DFT results

Crystal  Space group  System  Method  Remark  Result
CuBe  Pm-3m  in tension along [111], other stresses relaxed  r²SCAN  past the first instability in r2SCAN  lowest phonon frequency (over a small supercell's wavevectors without the translations, negative if imaginary, at 12.5% tensile strain) -1.60 THz; lowest phonon frequency (over a small supercell's wavevectors without the translations, negative if imaginary, at 20% tensile strain) -4.71 THz
cubic Al3 Sc1  Pm3̄m, no. 221  L12, (110)[001] shear, remaining stress components relaxed to zero  r²SCAN  -  lowest phonon frequency (over a small supercell's wavevectors without the translations, negative if imaginary, at 21% shear strain) 1.84 THz
WC  P-6m2  WC-type structure, in tension along [2-1-13], other stresses relaxed  r²SCAN  past the first instability in r2SCAN  lowest phonon frequency (over a small supercell's wavevectors without the translations, negative if imaginary, at 15% tensile strain) -2.16 THz
cubic Al1 N1  F4̄3m, no. 216  tensile axis ∥ [111], all other σij = 0  r²SCAN  -  lowest phonon frequency (over a small supercell's wavevectors without the translations, negative if imaginary, at 12.5% tensile strain) 6.94 THz